With DFT-r2SCAN, we obtain for FeNi2AuN (space group P4/mmm, tetragonal) an interband imaginary permittivity ε″ at 0.5 eV of 38, an interband imaginary permittivity ε″ at 0.75 eV of 39, an interband imaginary permittivity ε″ at 1 eV of 28, an interband imaginary permittivity ε″ at 1.25 eV of 27, an interband imaginary permittivity ε″ at 1.5 eV of 24 and an interband imaginary permittivity ε″ at 2 eV of 16.
With DFT-r2SCAN, we obtain for Ba9Ca3Mo4N16 (space group P21, monoclinic) a per-atom electron population of the occupied Ba(5p) states of 5.9, a DOS-weighted average of E − E_VBM over occupied Ba 5p states of -11.84 eV, a per-atom electron population of the occupied Mo(4d) states of 4.1, a DOS-weighted average of E − E_VBM over occupied Mo 4d states of -2.97 eV, a per-atom electron population of the occupied N(2p) states of 4.4 and a DOS-weighted average of E − E_VBM over occupied N 2p states of -1.48 eV.